{"compound": "Sn3GeS3Se5", "space_group": "P3m1", "system": "neutral selenium-site vacancy (site 2 of 5), 48-site supercell, all Δμ = 0 relative to the elemental phases", "method": "DFT-HSE06", "remark": "doubtful: it includes the strain energy of another functional's geometry", "energy of formation [eV]": 1.33}
{"compound": "Hf4C3", "space_group": "R-3m", "system": "(11-20) slab, film thickness 4.9 Å", "method": "DFT-PBEsol", "γ_surf [J/m2]": 3.28}
{"compound": "Ti4NiAl7", "space_group": "Immm", "system": "neutral boron interstitial, cell size N_atoms = 36", "method": "DFT-r2SCAN", "largest atomic shift in the host crystal [angstrom]": 0.181}
{"compound": "NaBaTa2O6", "space_group": "Cmmm", "system": "neutral Na-on-Ta antisite, 30-atom cell, from the pure elements", "method": "MACE-MPA-0 (machine-learned potential)", "energy of formation [eV]": 2.66}
{"compound": "orthorhombic BeSiN2", "space_group": "Pna21", "system": "iridium replacing beryllium, 1 in every 8 substituted", "method": "HISS", "computed largest Eg near the Fermi energy [eV]": 2.745, "computed occupied-unoccupied gap [eV]": 2.745, "net spin magnetization integrated over the cell [Bohr magnetons]": 3, "highest spin moment of any atom [Bohr magnetons]": 1.536}
{"compound": "MgZrRhIn", "space_group": "F-43m", "system": "(110) slab, film thickness 11.6 Å", "method": "vdW-DF-C09", "remark": "doubtful: it includes the strain energy of another functional's geometry", "γ_surf [J/m2]": 1.79}
{"compound": "W2Fe3Al2", "space_group": "R3m", "method": "DFT-PBEsol", "computed occupied-unoccupied gap [eV]": 0.000}
{"compound": "YbPb", "space_group": "P4/mmm", "system": "neutral lead-site vacancy, cell size N_atoms = 32", "method": "DFT-r2SCAN", "average outward relaxation of the first-neighbor shell around the defect [angstrom]": -0.008, "largest atomic shift in the host crystal [angstrom]": 0.115}
{"compound": "Co5Ni2", "space_group": "C2/m", "system": "(001) slab, film thickness 10.8 Å", "method": "DFT-HSE06", "remark": "doubtful: it includes the strain energy of another functional's geometry", "γ_surf [J/m2]": 2.02}
{"compound": "Hg4ZnSe2Te3", "space_group": "R3m", "system": "(11-20) slab, film thickness 6.6 Å", "method": "DFT-r2SCAN", "γ_surf [J/m2]": 0.15}
{"compound": "YSeF", "space_group": "P63/mmc", "system": "(10-10) surface, 7.0 Å film", "method": "DFT-HSE06", "γ_surf [J/m2]": 0.73}
{"compound": "Mo2Ir3Co3", "space_group": "P-6m2", "system": "Re substituting for Mo (site 1 of 2), 1 in 6", "method": "PBEsol+DMFT", "largest long-lived d-shell local moment in the paramagnetic state [Bohr magnetons]": 0.427, "largest unscreened (instantaneous) d-shell local moment [Bohr magnetons]": 1.772}
{"compound": "Nb5Sn", "space_group": "Cmmm", "system": "(100) slab, film thickness 4.6 Å", "method": "DFT-r2SCAN", "DOS within ~0.2 eV of EF [states/eV per atom]": 0.797}
{"compound": "Sc4Sb2AsTe", "space_group": "P2/m", "system": "cobalt replacing arsenic, 1 in every 4 substituted", "method": "DFT-PBEsol", "DOS within ~0.4 eV of EF [states/eV per atom]": 0.394}
{"compound": "TaNbO5", "space_group": "P21/m", "system": "(010) slab, film thickness 7.7 Å", "method": "HSE06@PBE", "computed energy band gap [eV]": 4.40}
{"compound": "Ir8Pt", "space_group": "I4/mmm", "system": "(101) surface, 13.9 Å film", "method": "DFT-HSE06", "computed energy band gap [eV]": 0.00}